WMoO6, sheet, +0.8% biaxial strain in its plane by DFT (LDA) (remark: doubtful) => electron affinity (EA) 6.8 eV
YNbN2Br2, sheet by DFT-HSE06 (remark: doubtful) => electron affinity (EA) 5.6 eV
NiBr2, two-dimensional crystal by TPSS => electron affinity (EA) 5.1 eV
PbHgBr4, two-dimensional crystal by HSE06@PBE => electron affinity (EA) 4.4 eV
H3OF, two-dimensional crystal by PBE+D2 => electron affinity (EA) 1.8 eV
PtTe2, sheet, +2.25% uniaxial strain along a shortest lattice vector by DFT-PBEsol => electron affinity (EA) 4.1 eV
AsP, two-dimensional crystal, in-plane εxx = εyy = -0.75% by HSE06@PBE => electron affinity (EA) 3.7 eV
MoSTe, two-dimensional crystal, in-plane εxx = εyy = +3% by DFT (LDA) (remark: doubtful) => electron affinity (EA) 3.9 eV
HfSnS2Se2, two-dimensional crystal, +0.5% uniaxial strain along the shortest lattice vector by HSEsol (remark: doubtful) => electron affinity (EA) 6.2 eV
Ga2SeS, two-dimensional crystal, in-plane εxx = εyy = +1% by PBE+SOC => electron affinity (EA) 4.1 eV
GaSe, two-dimensional crystal, -0.8% uniaxial strain along the shortest lattice vector by HSEsol => electron affinity (EA) 3.4 eV
CdMgCl4, two-dimensional crystal, in-plane εxx = εyy = +1.6% by DFT-HSE06 => electron affinity (EA) 3.4 eV